{"compound": "double perovskite Ba2InTaO6", "method": "r²SCAN", "shortest Ta–O bond length [Å]": 1.99, "shortest In–O bond length [Å]": 2.16, "shortest Ba–O bond length [Å]": 2.94}
{"compound": "YScS2", "space_group": "No. 166", "method": "r²SCAN", "shortest Sc–S bond length [Å]": 2.63, "shortest Y–S bond length [Å]": 2.75}
{"compound": "Y6SnP2Te3", "space_group": "C2/m", "method": "r2SCAN+rVV10", "shortest Y–P bond length [Å]": 2.79, "shortest Y–Sn bond length [Å]": 2.97, "shortest Y–Te bond length [Å]": 3.05}
{"compound": "Ni9InGa2", "space_group": "No. 123", "method": "r²SCAN", "shortest Ni–Ga bond length [Å]": 2.48, "dNN(Ni–Ni) [Å]": 2.49, "shortest Ni–In bond length [Å]": 2.55}
{"compound": "K3Sr2PaTe6", "space_group": "No. 12", "method": "r2SCAN+rVV10", "shortest Pa–Te bond length [Å]": 3.03, "shortest Sr–Te bond length [Å]": 3.31, "shortest K–Te bond length [Å]": 3.45}
{"compound": "MoGaAl4", "space_group": "Cmc21", "method": "r²SCAN", "dNN(Al–Al) [Å]": 2.69, "shortest Ga–Al bond length [Å]": 2.69, "shortest Mo–Al bond length [Å]": 2.71}
{"compound": "Cu2ZnInS4", "space_group": "No. 121", "method": "r²SCAN", "shortest Cu–S bond length [Å]": 2.29, "shortest Zn–S bond length [Å]": 2.33, "shortest In–S bond length [Å]": 2.47}
{"compound": "LiMg2NpO6", "space_group": "No. 146", "method": "r²SCAN", "shortest Np–O bond length [Å]": 2.01, "shortest Mg–O bond length [Å]": 2.03, "shortest Li–O bond length [Å]": 2.08}
{"compound": "Pt5GaSi", "space_group": "P4/mmm", "method": "r²SCAN", "shortest Pt–Si bond length [Å]": 2.45, "shortest Pt–Ga bond length [Å]": 2.76}
{"compound": "K3ScU2O9", "space_group": "No. 164", "method": "r²SCAN", "shortest U–O bond length [Å]": 2.03, "shortest Sc–O bond length [Å]": 2.13, "shortest K–O bond length [Å]": 2.93}
{"compound": "Ni9GaSn2", "space_group": "No. 123", "method": "r²SCAN", "shortest Ni–Ga bond length [Å]": 2.48, "dNN(Ni–Ni) [Å]": 2.48, "shortest Ni–Sn bond length [Å]": 2.58}
{"compound": "AgCrNpO6", "space_group": "No. 163", "method": "r2SCAN+U", "shortest Cr–O bond length [Å]": 1.91, "shortest Np–O bond length [Å]": 2.05, "shortest Ag–O bond length [Å]": 2.30}